First-principles data

DFT-r2SCAN predicts that a substitutional N impurity at the Se site (3-fold site) in Chevrel-phase Mo$_3$Se$_4$ (1 in 16) has a lattice constant a of 9.905 Å, a lattice constant c of 11.16 Å, a mean distance from the doped site to its 3 nearest neighbours of 1.935 Å and a change in volume per atom of 1.018 %.
r2SCAN+D3(BJ) gives a substitutional Au impurity at the Ta site (site 1 of 2) in 4Hb-tantalum diselenide (P6$_3$/mmc) (6.25% Au) a lattice constant a of 3.483 Å, a lattice constant c of 25.23 Å, a mean distance from the doped site to its 6 nearest neighbours of 2.679 Å and a change in volume per atom of 0.863 %.
DFT-r2SCAN predicts that BaMg$_2$Zn$_2$Ge$_2$ (R$\bar{3}$m) has a lattice constant a of 4.482 Å and a lattice constant c of 26.31 Å.
DFT-r2SCAN gives ZnTiF6 (P-31c) a lattice constant a of 4.964 Å and a lattice constant c of 9.212 Å.
DFT-r2SCAN gives a substitutional Ga impurity at the Hg site (site 1 of 2) in ordered Mg$_{0.25}$Hg$_{0.75}$Te (I$\bar{4}$2m) (1 in 12) a lattice constant a of 6.545 Å, a lattice constant c of 13.09 Å, a mean distance from the doped site to its 4 nearest neighbours of 2.708 Å and a change in volume per atom of -0.018 %.
DFT-r2SCAN gives La$_2$Hf$_3$O$_9$ (I23) a lattice constant a of 9.410 Å.
DFT-r2SCAN predicts that a Pt substitutional in Ag (silver) (3.7% Pt) has a lattice constant a of 4.099 Å, a mean distance from the doped site to its 12 nearest neighbours of 2.886 Å and a change in volume per atom of -0.436 %.
DFT-r2SCAN predicts that SnNi$_3$S$_2$Se$_2$ (C2) has a lattice constant a of 11.90 Å, a lattice constant b of 5.354 Å and a lattice constant c of 5.401 Å.
DFT-PBEsol gives YInGa4N6 (Cm) a lattice constant a of 5.797 Å, a lattice constant b of 10.07 Å, a lattice constant c of 5.283 Å and a β of the conventional cell of 90.08 °.
DFT-r2SCAN predicts that a substitutional Mn impurity at the Pt site in CoPt$_2$Ni$_9$ (P4/mmm) (1 in 8) has a lattice constant a of 3.599 Å, a lattice constant c of 10.60 Å, a mean distance from the doped site to its 12 nearest neighbours of 2.537 Å and a change in volume per atom of -0.292 %.
DFT-r2SCAN predicts that AuSn (Pnma) has a lattice constant a of 8.604 Å, a lattice constant b of 3.656 Å, a lattice constant c of 5.596 Å, a density of 11.91 g/cm³, a mean distance to the nearest neighbour of 2.812 Å and a shortest distance between two atoms of 2.812 Å. In experiments on AuSn (δ, NiAs type, P63/mmc), the density is 11.74 g/cm³.
DFT-r2SCAN predicts that a substitutional Hf impurity at the Zr site in ZrTa$_2$SiC$_4$ (P3m1) (1 in 4) has a lattice constant a of 3.361 Å, a lattice constant c of 11.13 Å, a mean distance from the doped site to its 4 nearest neighbours of 2.140 Å and a change in volume per atom of -0.239 %.
DFT-r2SCAN gives a substitutional vanadium impurity at the Ti site in TiNi$_2$ZnAl$_4$ (I4/mmm) (1 in 4) a lattice constant a of 3.904 Å, a lattice constant c of 14.04 Å, a mean distance from the doped site to its 12 nearest neighbours of 2.753 Å and a change in volume per atom of -1.114 %.
DFT-HSE06 predicts that a substitutional Ga impurity at the Al site (site 3 of 3) in In$_4$Al$_3$P$_5$Sb$_2$ (Cm) (11.1% Ga) has a lattice constant a of 18.14 Å, a lattice constant b of 4.167 Å, a lattice constant c of 10.23 Å, a mean distance from the doped site to its 4 nearest neighbours of 2.505 Å and a change in volume per atom of -0.069 %.
DFT-r2SCAN gives In$_5$Al$_2$Sb$_7$ (Cm) a lattice constant a of 7.892 Å, a lattice constant b of 4.555 Å and a lattice constant c of 26.19 Å.
r2SCAN+D3(BJ) gives Bi substituting for Te (site 3 of 6) in WMoSeTe3 (Pm) (16.7% Bi) a lattice constant a of 6.210 Å, a lattice constant b of 3.377 Å, a lattice constant c of 14.32 Å, a mean distance from the doped site to its 3 nearest neighbours of 2.883 Å and a change in volume per atom of -0.248 %.
r2SCAN+rVV10 gives a substitutional Cr impurity at the vanadium site in VSnS$_2$Se$_2$ (P$\bar{3}$m1) (1 in 4) a lattice constant a of 3.567 Å, a lattice constant c of 11.98 Å, a mean distance from the doped site to its 6 nearest neighbours of 2.524 Å and a change in volume per atom of 0.086 %.
DFT-r2SCAN gives PdAg$_2$ (Pnma) a lattice constant a of 7.746 Å, a lattice constant b of 2.804 Å, a lattice constant c of 9.187 Å, a density of 10.72 g/cm³, a mean distance to the nearest neighbour of 2.771 Å and a shortest distance between two atoms of 2.763 Å.
DFT-r2SCAN predicts that Cs$_2$TlTiCl$_6$ (R$\bar{3}$) has a lattice constant a of 7.849 Å and a lattice constant c of 18.30 Å.
DFT-r2SCAN predicts that Ti4AgAl5 (P4/mmm) has a lattice constant a of 2.837 Å and a lattice constant c of 19.99 Å.
DFT-r2SCAN predicts that a substitutional Sn impurity at the Al site (next to 2 P and 2 Sb) in Al$_3$PAsSb (C222$_1$) (1 in 12) has a lattice constant a of 5.815 Å, a lattice constant b of 17.34 Å, a lattice constant c of 5.829 Å, a mean distance from the doped site to its 4 nearest neighbours of 2.717 Å and a change in volume per atom of 2.025 %.
DFT-r2SCAN gives TaVNi$_6$ (Pmm2) a lattice constant a of 4.141 Å, a lattice constant b of 5.013 Å, a lattice constant c of 4.425 Å, a density of 10.56 g/cm³, a mean distance to the nearest neighbour of 2.460 Å and a mean distance from Ta to its 12 nearest neighbours of 2.557 Å.
DFT-r2SCAN predicts that ordered In$_{0.375}$Ga$_{0.625}$P$_{0.625}$As$_{0.375}$ (Pmm2) has a lattice constant a of 4.016 Å, a lattice constant b of 4.023 Å and a lattice constant c of 22.93 Å.
DFT-r2SCAN predicts that a substitutional Be impurity at the Bi site (3-fold site) in pilsenite (Bi$_4$Te$_3$) (R$\bar{3}$m) (1 in 16) has a lattice constant a of 4.429 Å, a lattice constant c of 43.60 Å, a mean distance from the doped site to its 3 nearest neighbours of 2.541 Å and a change in volume per atom of -1.880 %.
DFT-r2SCAN gives a substitutional Si impurity at the As site (site 6 of 6) in InGa$_3$Al$_2$As$_6$ (P1) (1 in 12) a lattice constant a of 4.049 Å, a lattice constant b of 7.041 Å, a lattice constant c of 10.77 Å, a mean distance from the doped site to its 4 nearest neighbours of 2.423 Å and a change in volume per atom of 0.094 %.
DFT-r2SCAN predicts that a substitutional Cd impurity at the Nb site in L12 NbRu$_3$ (1 in 8) has a lattice constant a of 3.876 Å, a mean distance from the doped site to its 12 nearest neighbours of 2.762 Å and a change in volume per atom of 0.317 %.
DFT-r2SCAN gives Ba$_2$CaIn$_2$Sb$_4$ (C2/m) a lattice constant a of 17.03 Å, a lattice constant b of 5.151 Å, a lattice constant c of 7.362 Å, a density of 5.652 g/cm³, a mean distance to the nearest neighbour of 3.083 Å and a β of the conventional cell of 110.2 °.
DFT-r2SCAN predicts that I substituting for Cl in KAgOsCl6 (P312) (1 in 18) has a lattice constant a of 6.770 Å, a lattice constant c of 6.480 Å, a mean distance from the doped site to its nearest neighbour of 2.660 Å and a change in volume per atom of 0.543 %.
DFT-r2SCAN predicts that Cd substituting for Pd in PtPd6Ag (Fm-3m) (1 in 24) has a lattice constant a of 7.882 Å, a mean distance from the doped site to its 12 nearest neighbours of 2.800 Å and a change in volume per atom of 0.748 %.
DFT-HSE06 predicts that Fr$_4$ZrTe$_4$ (Fmm2) has a lattice constant a of 11.21 Å, a lattice constant b of 11.21 Å, a lattice constant c of 15.62 Å, a density of 5.058 g/cm³, a mean distance to the nearest neighbour of 3.292 Å and a mean distance from Zr to its 4 nearest neighbours of 2.744 Å.
DFT-r2SCAN gives ordered In$_{0.25}$Ga$_{0.5}$Al$_{0.25}$As (Pmm2) a lattice constant a of 4.083 Å, a lattice constant b of 8.165 Å and a lattice constant c of 11.58 Å.
DFT-r2SCAN predicts that a sheet of NiSeS has a lattice constant a of 3.451 Å.